Simulation summary

Crystal; Case; Functional; Remark; Result
slab model of the orthorhombic Pca21 Hf0.5Zr0.5O2 (010) surface (free-standing, 6 cation layers); Ps along c, interleaved Hf and Zr atomic layers, double-sided H2O adsorption, 2 per side per 27 Å² cell; r2SCAN+rVV10; "the same calculation in HSE06 missed its lab check; sensitive to the arrangement of H; the k-mesh can miss a band edge"; ionisation energy (from the bulk band edge, mean of both faces) 7.01 eV
a free-standing (110) film of 6 cation layers cut from tetragonal (P42/nmc) ZrO2; indexed on a 3.6 × 3.6 × 5.2 Å cell, with 3 H2O taken up on each face per 26 Å² cell; HSE06 on r2SCAN+rVV10 geometries; "this method missed its lab check; some molecules are loosely bound and turn easily; sensitive to the arrangement of H; the k-mesh can miss a band edge"; ionisation energy (from the bulk band edge, mean of both faces) 6.92 eV
a free-standing (101) film of 6 cation layers cut from tetragonal (P42/nmc) HfO2; indexed on a 3.6 × 3.6 × 5.2 Å cell, bare, doped with 2 N for O and 1 O vacancy per 45 Å² cell, dopants in the second cation layer; one-shot HSE06 on r2SCAN+rVV10 orbitals and geometries; "not checked against measurements; the doped film is only metastable; the k-mesh can miss a band edge"; "ionisation energy (face near the dopants) 6.61 eV; ionisation energy (far face) 7.61 eV; electron affinity (face near the dopants) 1.66 eV; electron affinity (far face) 2.67 eV; calculated band gap (counting any surface states) 4.94 eV"